DFT results

At the TM level, TiPdGe (No. 186) shows an electronic density of states near the Fermi level (within about 0.2 eV) of 0.386 states/eV per atom. According to r2SCAN+rVV10, a (110)-oriented surface of TiRhCoZn (No. 216) (8.3 Å film) has an electronic density of states near the Fermi level (within about 0.2 eV) of 0.588 states/eV per atom. At the r2SCAN level, the (100) surface of Fe4Pt4Ni (I4/mmm) (4.0 Å film) shows an electronic density of states near the Fermi level (within about 0.2 eV) of 0.757 states/eV per atom and a largest local spin magnetic moment μ_spin of 3.244 μB. At the PBEsol level, a (100)-oriented surface of ZrPt2Si2 (No. 129) (5.8 Å film) shows an electronic density of states near the Fermi level (within about 0.2 eV) of 0.691 states/eV per atom. At the HSE06 level, the (11-20) surface of LaYCu2Si2 (P-3m1) (8.3 Å film) (remark: doubtful: the cells may differ in a second way, such as a distortion that only some of them made, so their differences needn't come from the stated change) shows an electronic density of states near the Fermi level (within about 0.2 eV) of 0.221 states/eV per atom. According to r2SCAN, a (101)-oriented surface of Co5Si (No. 123) (7.4 Å film) has an electronic density of states near the Fermi level (within about 0.2 eV) of 0.698 states/eV per atom, a spin polarization ratio near the Fermi energy of -53.34 % and a largest local spin magnetic moment μ_spin of 2.122 μB. At the HSE06 level, YNi4GaAl2 (No. 166) shows an electronic density of states near the Fermi level (within about 0.2 eV) of 0.291 states/eV per atom. At the r2SCAN level, Hf6PdGa2 (No. 189) shows an electronic density of states near the Fermi level (within about 0.2 eV) of 0.799 states/eV per atom. At the r2SCAN+SOC level, ZrAuIn (P63mc) shows an electronic density of states near the Fermi level (within about 0.2 eV) of 0.271 states/eV per atom. At the HSE06 level, ordered Sn0.5Ge0.5 (No. 186) shows an electronic density of states near the Fermi level (within about 0.2 eV) of 0.010 states/eV per atom. At the PBEsol level, the (010) surface of Mn2TiS4 (Cm) (4.8 Å film) shows an electronic density of states near the Fermi level (within about 0.2 eV) of 0.555 states/eV per atom, a spin polarization ratio near the Fermi energy of -9.21 % and a largest local spin magnetic moment μ_spin of 2.788 μB. At the optB86b-vdW level, the (110) surface of Ta8Ag (I4/mmm) (13.6 Å film) shows an electronic density of states near the Fermi level (within about 0.2 eV) of 1.095 states/eV per atom.